Computed values

the anatase polymorph of TiO₂ with 1 O-site vacancy and substitution of 2 Ti by Al per 8 formula units (lowest arrangement found, (001) film at +2% biaxial strain, space group P-1, the ideal anatase cell's axes a ≤ b) was studied in r2SCAN+rVV10 (remark: this method missed its lab check; r2SCAN+rVV10 missed a lab check of how strain shifts anatase's soft mode), where its frequency of the a-polarised soft phonon equals 350 cm-1, its soft-mode frequency (E ∥ b) equals 67 cm-1, its soft-mode frequency (E ∥ c) equals 67 cm-1, its proportion of the ionic dielectric response along a arising from the soft phonon equals 0.11, its proportion of the ionic dielectric response along b arising from the soft phonon equals 0.23 and its Δε_soft/ε_ion along c equals 0.13. a 4-atom Al cluster on bare GaAs(110) (lowest form found, unreacted with the surface) was studied in GGA-PBEsol (remark: the same calculation in r2SCAN+rVV10 missed its lab check; may include a change of the surface itself; an atom lies within the surface; the flat form isn't level), where its adatom detachment energy (one atom, final state an isolated adatom) equals 1.05 eV. gaseous MoBr5 was studied in PBE0-D3(BJ), where its dipole moment of the molecule, μ equals 1.70 D, its HOMO energy level equals -7.49 eV, its computed ΔE_HOMO-LUMO equals 2.50 eV, its ZPVE equals 12.1 kJ mol⁻¹, its entropy at 298 K and standard pressure equals 459 J/(mol K) and its calculated harmonic wavenumber of the strongest IR absorption band equals 298 cm-1. the gas-phase abstraction reaction of SiH(CH₃)₃ with OH to give Si(CH₃)₃ and H₂O was studied in transition-state theory with Eckart tunneling on CCSD(T)//ωB97X-D3(BJ) (remark: this method's rates of abstraction were about tenfold off measurements; overstated, as the saddle lies below the reactants), where its log10(k_∞/cm³ molecule⁻¹ s⁻¹) at 100 °C equals -10.8, its log10(k_∞/cm³ molecule⁻¹ s⁻¹) at 200 °C equals -10.9, its log10(k_∞/cm³ molecule⁻¹ s⁻¹) at 300 °C equals -10.9 and its log10(k_∞/cm³ molecule⁻¹ s⁻¹) at 400 °C equals -10.9. Within harmonic transition-state theory on RPBE//rev-vdW-DF2, decomposition of surface-bound CH₃CNCH₃ to CH₃NCCH₂* and H* on Ru/Si-terminated CsCl-type RuSi (110) is found to have a log10 of the forward rate constant in s⁻¹ at 200 °C of -2.0, a log10 of the forward rate constant in s⁻¹ at 300 °C of 0.3, a log10 of the forward rate constant in s⁻¹ at 400 °C of 1.9 and a log10 of the reverse rate constant in s⁻¹ at 300 °C, per site at unit coverages of 8.9. Within PW6B95-D3(BJ)//ωB97X-D3(BJ), the gas-phase insertion Si(CH3)3(N(CH3)2) + SiF2 → CH3N(CH3)Si(CH3)2SiF2CH3 (remark: the same calculation in ωB97M-V missed its lab check on activation energies) is found to have an enthalpic barrier at 298 K from infinitely separated reactants along the singlet reaction path of 100.3 kJ mol⁻¹. ZrRhGe (Pnma) (r2SCAN structure, axes b < a < c) was studied in r²SCAN, where its areal ballistic conductance for transport normal to the (001) plane equals 0.466 ×10¹⁵ S/m², its areal ballistic conductance for transport normal to the (100) plane equals 0.361 ×10¹⁵ S/m², its areal ballistic conductance for transport normal to the (010) plane equals 0.463 ×10¹⁵ S/m², its areal ballistic conductance for transport normal to the (110) plane equals 0.442 ×10¹⁵ S/m², its areal ballistic conductance for transport normal to the (101) plane equals 0.417 ×10¹⁵ S/m² and its areal ballistic conductance for transport normal to the (011) plane equals 0.483 ×10¹⁵ S/m². An In atom (bonded to 6 O; 3.65 Å from the defect) at interstitial H (charge -1; as H on metal; nearest metals In at 1.8 Å, In at 2.1 Å, Ga at 2.9 Å, In at 3.6 Å and In at 3.7 Å) in amorphous indium gallium zinc oxide with an atomic ratio of In:Ga:Zn = 10:1:1 was studied in HSE06 on r2SCAN geometries (remark: such values missed their lab check, which had only other elements; a learned potential made the glass; usually not the lowest form at this charge; the sign means little, as η is near 1), where its ¹¹⁵In NQCC (C_Q) equals 76 MHz. Within a mean-field microkinetic model on optB88-vdW//rev-vdW-DF2 (worse than guessing on published processes), thermal AB-cycle ALD of WSi₂ (A = WF₆, B = SiH₂I₂) on Si-terminated tetragonal WSi₂(112) (doses: 10 Pa for 2 s then 100 Pa for 10 s, with 5 s purges) (remark: this model missed its lab check; some by-products' volatility is assumed; saturation is unsure, as dense layers rebuild the surface; self-limited growth, off the film's composition) is found to have a net per-cycle Si growth at 400 °C of 0.00 atoms/nm² and a net per-cycle W growth at 400 °C of 1.9 atoms/nm². Within PW6B95-D3(BJ)//ωB97X-D3(BJ), the gas-phase oxidative addition WCp2 + H2O → WHCp2(OH) (remark: the same calculation in ωB97M-V missed its lab check on activation energies; strong spin-orbit coupling is left out) is found to have a TS enthalpy relative to isolated reactants (triplet surface, T = 298 K) of 117.3 kJ mol⁻¹. Within r2SCAN + SOC + Boltzmann transport with a constant mean free path, orthorhombic Pd₃Pb₂Te₂ (#59) (r2SCAN-relaxed structure, a < c < b) (remark: the same calculation in r2SCAN missed its lab check) is found to have a 295 K Hall concentration (unsigned, from the mean Hall coefficient) of 1.91 ×10²² cm⁻³ and a Hall mobility per nanometre of carrier mean free path (T = 295 K) of 0.945 cm² V⁻¹ s⁻¹. Within RPBE//rev-vdW-DF2, the reaction AlH2(CH3)* → AlH(CH3)* + H* on Al/Sc-terminated Al3Sc(111) (remark: this method puts whole depositions too far uphill) is found to have a reaction energy with each species adsorbed separately of -0.37 eV.